Simulation summary

Task: estimate the r2SCAN+U result for triclinic V7Ni8Sr2Ba2SiO32 (P1).
Answer: K0 102 GPa

Task: estimate the r2SCAN result for trigonal FeAlN2 (iron aluminum nitride) (P3m1).
Answer: K0 191 GPa

Q: What does r2SCAN+rVV10 give for Y2Mn3Te3O18 (P321)?
A: The K0 is 124 GPa.

Q: What does r2SCAN+U give for triclinic Cu2Ti3O7 (copper titanium oxide) (P-1)?
A: The K0 is 147 GPa.

Q: What does r2SCAN give for rhombohedral Ti2B2C (R-3m)?
A: The K0 is 256 GPa.

Task: estimate the r2SCAN result for monoclinic intermetallic NiIn (C2/m).
Answer: K0 115 GPa

Task: estimate the r2SCAN+rVV10 result for monoclinic CdLi2SiSe4 (P21).
Answer: K0 36 GPa

Q: What does r2SCAN+rVV10 give for EuHg7P16 (P-6m2)?
A: The K0 is 34 GPa.

Q: What does r2SCAN give for hexagonal CdNb2Ti4B10S2 (P-6m2)?
A: The K0 is 135 GPa.

Task: estimate the r2SCAN result for Ru2MnSb (Fm-3m).
Answer: K0 211 GPa

Task: estimate the r2SCAN result for 2H-VS2.
Answer: K0 36 GPa

Task: estimate the LDA result for TaMo2B2 (P4/mbm).
Answer: K0 316 GPa

Q: What does r2SCAN give for Sc2HfGe3 (Cmcm)?
A: The K0 is 109 GPa.

Q: What does r2SCAN give for Cs2TeO4 (Pnma)?
A: The K0 is 21 GPa.

Q: What does r2SCAN+rVV10 give for tetragonal Ta12SnSe3 (tantalum tin selenide) (P4mm)?
A: The K0 is 105 GPa.

Task: estimate the r2SCAN result for orthorhombic WRe5Ga6Si6 (tungsten rhenium gallium silicide) (Pmm2).
Answer: K0 217 GPa